crystal & system & functional & remark & intrinsic coercive field from the path's steepest slope (forward) [MV/cm] & intrinsic coercive field from the path's steepest slope (backward) [MV/cm] \\
\hline
polar orthorhombic (Pca21) ZrO2 with Sc on 3.12% of the cation sites and F on 1.56% of the anion sites & stress-free, one quasi-random Zr31ScO63F cell, uniform polarization reversal through the tetragonal structure & GGA-PBEsol & the same calculation in r2SCAN+rVV10 missed its lab check; real films switch at far lower fields & 11.1 & 10.4 \\
(Mg, Ti)-codoped w-Al$_{0.67}$Sc$_{0.33}$N with Mg on 2.08% and Ti on 2.08% of cation sites & zero stress, single Al$_{30}$Sc$_{16}$TiMgN$_{48}$ SQS, homogeneous polarization switching via the nonpolar h-BN-like phase & GGA-PBEsol & the same calculation in r2SCAN+rVV10 missed its lab check; real films switch at far lower fields & 7.5 & 6.8 \\
polar orthorhombic ZrO$_2$ (space group 29) with cation-site Al at 6.25% and compensating O vacancies on 1.56% of the O sublattice & Zr$_{30}$Al$_2$O$_{63}$ SQS (one configuration), (111) film strained biaxially by -1%, collective polarization reversal with role reversal of polar and spacer layers & GGA-PBEsol & the same calculation in r2SCAN+rVV10 missed its lab check; the polar phase is strongly distorted; real films switch at far lower fields & 4.1 & 2.1 \\
germanium-doped Hf$_{0.5}$Zr$_{0.5}$O$_2$ in the polar Pca2_1 phase, Ge on 6.25% of cation sites & (111) film with ε$_{xx}$ = ε$_{yy}$ = -1% in the film plane, one Hf$_{15}$Zr$_{15}$Ge$_2$O$_{64}$ SQS supercell, homogeneous reversal via space group Pbcm, O atoms traversing the cation planes & DFT-LDA & the same calculation in r2SCAN+rVV10 missed its lab check; real films switch at far lower fields & 16.7 & 17.0 \\
Ge-doped, O-deficient polar orthorhombic Pca2_1 ZrO$_2$ with Ge on 6.25% of cation sites and uncompensated vacancies on 3.12% of O sites & zero stress, single Zr$_{30}$Ge$_2$O$_{62}$ SQS cell, homogeneous polarization switching with polar and spacer layers interchanged & DFT-LDA & the same calculation in r2SCAN+rVV10 missed its lab check; real films switch at far lower fields & 8.9 & 3.8 \\
titanium-doped ZrO$_2$ in the polar Pca2_1 phase, Ti on 6.25% of cation sites & film orientation (111), biaxial strain 0%, one Zr$_{30}$Ti$_2$O$_{64}$ SQS, switching path: uniform, via tetragonal & DFT-LDA & the same calculation in r2SCAN+rVV10 missed its lab check; real films switch at far lower fields & 10.4 & 10.0 \\
polar orthorhombic ZrO$_2$ (space group 29) with cation-site Sc at 12.5% and compensating O vacancies on 3.12% of the O sublattice & cell relaxed to zero stress, single Zr$_{28}$Sc$_4$O$_{62}$ SQS, all units switched together via the tetragonal structure & r²SCAN+rVV10 & this method missed its lab check; the polar phase is strongly distorted; the path passes a structure below both polar states; real films switch at far lower fields & 6.3 & 5.2 \\
cerium-doped HfO$_2$ in the polar Pca2_1 phase, Ce on 6.25% of cation sites & film orientation (111), biaxial strain +1%, one Hf$_{30}$Ce$_2$O$_{64}$ SQS, switching path: uniform, via tetragonal & DFT-LDA & the same calculation in r2SCAN+rVV10 missed its lab check; real films switch at far lower fields & 15.0 & 15.0 \\
ZrO$_2$:(Ga,Ta) in the polar Pca2₁ phase, on 6.25% and 6.25% of cation sites respectively & stress-free, single Zr$_{28}$Ga$_2$Ta$_2$O$_{64}$ special quasirandom structure, collective polarization reversal through the Pbcm intermediate with oxygen crossing the cation planes & r²SCAN & the same calculation in r2SCAN+rVV10 missed its lab check; real films switch at far lower fields & 13.9 & 13.5 \\
polar orthorhombic (Pca21) Hf0.5Zr0.5O2 with Ga on 6.25% of the cation sites and compensating vacancies on 1.56% of the O sites & (001) film at +1% biaxial strain, one quasi-random Hf15Zr15Ga2O63 cell, uniform polarization reversal through the tetragonal structure & GGA-PBEsol & the same calculation in r2SCAN+rVV10 missed its lab check; the tetragonal structure is distorted; real films switch at far lower fields & 7.8 & 6.9 \\
polar orthorhombic Hf$_{0.5}$Zr$_{0.5}$O$_2$ (space group 29) with cation-site Sc at 6.25% and compensating O vacancies on 1.56% of the O sublattice & (111) film with ε$_{xx}$ = ε$_{yy}$ = +3% in the film plane, one Hf$_{15}$Zr$_{15}$Sc$_2$O$_{63}$ SQS supercell, homogeneous reversal via space group Pbcm, O atoms traversing the cation planes & r²SCAN+rVV10 & this method missed its lab check; real films switch at far lower fields & 17.3 & 17.8 \\
polar orthorhombic (Pca21) Hf0.5Zr0.5O2 with Mg on 3.12% of the cation sites and compensating vacancies on 1.56% of the O sites & (001) film at -3% biaxial strain, one quasi-random Zr16Hf15MgO63 cell, uniform polarization reversal with the polar and spacer layers swapping roles & r²SCAN+rVV10 & this method missed its lab check; real films switch at far lower fields & 12.2 & 11.3 \\
polar orthorhombic (Pca21) HfO2 with uncompensated vacancies on 4.69% of the O sites & stress-free, Hf32O61 cell, uniform polarization reversal through the tetragonal structure & DFT-LDA & the same calculation in r2SCAN+rVV10 missed its lab check; real films switch at far lower fields & 19.1 & 19.0 \\
polar orthorhombic (Pca21) ZrO2 with Sc on 6.25% of the cation sites and compensating vacancies on 1.56% of the O sites & (001) film at -3% biaxial strain, one quasi-random Zr30Sc2O63 cell, uniform polarization reversal with oxygen crossing the cation planes, through Pbcm & DFT-LDA & the same calculation in r2SCAN+rVV10 missed its lab check; real films switch at far lower fields & 17.4 & 18.3 \\
Gd-doped wurtzite Al$_{0.67}$Sc$_{0.33}$N with Gd on 4.17% of cation sites & zero stress, single Al$_{30}$Sc$_{16}$Gd$_2$N$_{48}$ SQS, homogeneous polarization switching via the nonpolar h-BN-like phase & r²SCAN & the same calculation in r2SCAN+rVV10 missed its lab check; real films switch at far lower fields & 13.9 & 14.9 \\
Pca2_1 HfO$_2$:Mo with 12.5% Mo and 6.25% charge-compensating vacancies, both on the cation sublattice & zero stress, single Hf$_{26}$Mo$_4$O$_{64}$ SQS cell, homogeneous polarization switching with polar and spacer layers interchanged & r²SCAN+rVV10 & this method missed its lab check; real films switch at far lower fields & 11.9 & 6.7 \\